First-principles data

According to PBEsol, YNi4Al [Cmmm] has an electronic density of states near the Fermi level (within about 0.2 eV) of 0.560 states/eV per atom, a G_VRH of 74.34 GPa, a VRH Young's modulus of 192.1 GPa, a νH of 0.292, a vL (polycrystal) of 5.964 km s⁻¹ and a speed of sound (shear waves, polycrystal) of 3.232 km s⁻¹.
According to mBEEF, W2Ru2CN [Imm2] has an electronic density of states near the Fermi level (within about 0.2 eV) of 0.633 states/eV per atom.
At the PBEsol level, Ti3Zn2Sn [P4/mmm] shows an electronic density of states near the Fermi level (within about 0.2 eV) of 0.935 states/eV per atom, a G_VRH of 48.38 GPa, a VRH Young's modulus of 127.6 GPa, an elastic stiffness constant C11 of 169.1 GPa, an elastic stiffness constant C12 of 87.00 GPa and an elastic stiffness constant C13 of 97.39 GPa.
At the LDA level, HfSn2Te6 [P-3m1] shows an electronic density of states near the Fermi level (within about 0.2 eV) of 0.379 states/eV per atom.
At the optB86b-vdW level, LaHf2Ni [P4/mmm] shows an electronic density of states near the Fermi level (within about 0.2 eV) of 1.222 states/eV per atom.
According to LDA, TiAg2Sb [P4/mmm] (at the lattice parameters of TiCu2Sb) has an electronic density of states near the Fermi level (within about 0.2 eV) of 0.458 states/eV per atom and an average Fermi velocity of 4.445 10⁵ m/s.
According to PBEsol, C49 TiSi2 [Cmcm] has an electronic density of states near the Fermi level (within about 0.2 eV) of 0.263 states/eV per atom.
At the optB86b-vdW+U level, Sm3CoSn [Pm-3m] (at the lattice parameters of La3CoSn) shows an electronic density of states near the Fermi level (within about 0.2 eV) of 1.314 states/eV per atom, a spin polarisation near the Fermi level of 72.45 % and a highest spin moment of any atom of 5.238 μ_B.
According to r2SCAN+SOC, IrCoNi2Si2 [P4mm] has an electronic density of states near the Fermi level (within about 0.2 eV) of 0.622 states/eV per atom, a highest spin moment of any atom of 1.333 μ_B and a largest orbital moment magnitude on any atom of 0.043 μ_B.
At the r2SCAN level, TaVB4 [Immm] shows an electronic density of states near the Fermi level (within about 0.2 eV) of 0.378 states/eV per atom, a free-carrier plasma energy averaged over all directions of 6.151 eV and a bulk resistivity × MFP, directional mean of 7.609 10⁻¹⁶ Ω m².
According to HSE06, Ir7Ga [Fm-3m] has an electronic density of states near the Fermi level (within about 0.2 eV) of 0.502 states/eV per atom.
At the HSE06 level, Ti2Pt2NiCuAl2 [P-4m2] (uniaxial strain ∥ [001]: -1%) shows an electronic density of states near the Fermi level (within about 0.2 eV) of 0.390 states/eV per atom, an E_strained − E_unstrained of 0.344 meV per atom and a stress along the uniaxial loading direction (positive for tension) of -0.409 GPa.
At the HSE06 level, Al2TaC3 [P-3m1] (under biaxial strain of +2% in the (10-10) plane) shows an electronic density of states near the Fermi level (within about 0.2 eV) of 0.213 states/eV per atom, an E_strained − E_unstrained of 11.07 meV per atom and an average in-plane normal stress (+ tensile, − compressive) of 8.723 GPa.
At the HISS level, L21 HfCo2Ga shows an electronic density of states near the Fermi level (within about 0.2 eV) of 0.318 states/eV per atom, a spin polarisation near the Fermi level of -35.55 % and a highest spin moment of any atom of 1.792 μ_B.
According to r2SCAN, Hf3Mo [Immm] (at the lattice parameters of Ti3Mo) has an electronic density of states near the Fermi level (within about 0.2 eV) of 0.953 states/eV per atom and an average Fermi velocity of 4.468 10⁵ m/s.
According to mBEEF, Zr2N [I41/amd] (+4.5% biaxial strain in the (001) plane) has an electronic density of states near the Fermi level (within about 0.2 eV) of 0.567 states/eV per atom, an E_strained − E_unstrained of 60.09 meV per atom and an average in-plane normal stress (+ tensile, − compressive) of 11.69 GPa.